With GGA-PBE, we obtain for hexagonal Sc$_8$Te (space group P$\bar{6}$2m, no. 189) a density of states within about 0.4 eV of the Fermi energy of 1.203 states/eV per atom. With GGA-PBEsol, we obtain for the (001) surface of B20 PtAl (space group P213) (4.9 Å film) a density of states within about 0.2 eV of the Fermi energy of 0.406 states/eV per atom. Calculations on a 2D sheet of In$_2$Ga$_4$SeS$_5$ with r2SCAN meta-GGA (remark: doubtful) yield an E$_{vac}$ − E$_{VBM}$ of 6.3 eV. Calculations on cubic KRbHfCl$_6$ (space group F$\bar{4}$3m, no. 216) with GGA-PBEsol yield a compression modulus of 17 GPa. Calculations on rhombohedral CoPd(11$\bar{2}$0) surface (space group R$\bar{3}$m, no. 166) (9.4 Å slab) with MEAM (force field) yield a surface energy γ of 2.0 J/m2. With GW (G0W0 from PBE), we obtain for monoclinic ordered Ge$_{0.5}$Si$_{0.5}$O$_2$ (space group C2, no. 5) a calculated band gap of 7.0 eV. With revPBE+D3(BJ), we obtain for tetragonal SrAg$_2$As$_2$(100) surface (space group P4/nmm, no. 129) (11.0 Å slab) a density of states within about 0.2 eV of the Fermi energy of 0.237 states/eV per atom. Calculations on a (111) slab of diamond (carbon) (6.2 Å film with H-terminated surfaces) with PBE0@PBE yield a calculated lowest direct bandgap of 4.324 eV. Experimentally, bulk C (diamond, Fd-3m) has a smallest direct gap of 7.3 eV (Γ25'v to Γ15c). With PBE+D3(BJ), we obtain for a 2D sheet of monoclinic indium monoselenide (1-layer slab) an E$_{vac}$ − E$_{VBM}$ of 5.4 eV. Calculations on the neutral oxygen vacancy (next to 1 Ga and 3 In) in rhombohedral IGZO (space group R3m, no. 160) (28 atoms per supercell) with GGA-PBEsol yield an average outward relaxation of the first-neighbor shell around the defect of -0.006 Å and a maximum host-atom displacement of 0.126 Å. With DFT-LDA, we obtain for matlockite-type BaFCl an average electron effective mass of 0.56 m0. With DFT-LDA, we obtain for orthorhombic LaTiSi$_2$(110) surface (space group Pmn2$_1$, no. 31) (10.1 Å slab) a calculated band gap of 0.0 eV. Calculations on a 2D sheet of orthorhombic antimony(III) selenide (space group Pnma, no. 62) (1-layer slab) with PBE+D3(BJ) yield a cleavage energy E$_{cl}$ of 0.5 J/m2. With GGA-PBE, we obtain for the (11-20) surface of PdAu (space group R-3m) (5.7 Å film) a work function of 5.1 eV. With GGA-PBE, we obtain for tetragonal dinickel boride(101) surface (space group I4/mcm, no. 140) (6.5 Å slab) a density of states within about 0.2 eV of the Fermi energy of 0.669 states/eV per atom. Calculations on rhombohedral SrCu$_2$Ga(11$\bar{2}$0) surface (space group R$\bar{3}$m, no. 166) (8.4 Å slab) with PBE+D4 yield a density of states within about 0.2 eV of the Fermi energy of 0.666 states/eV per atom.